Computed values

Task: estimate the DFT (r2SCAN) result for Pd3Pt2Cu6 (space group R-3m).
Answer: elastic stiffness constant C11 310 GPa, elastic stiffness constant C12 132 GPa, elastic stiffness constant C13 128 GPa, elastic stiffness constant C33 306 GPa, elastic stiffness constant C44 56.7 GPa and elastic stiffness constant C14 -26.6 GPa

Task: estimate the r2SCAN+U result for Mn(VO)2(PO4)2 (space group P21/c).
Answer: elastic stiffness constant C46 -3.9 GPa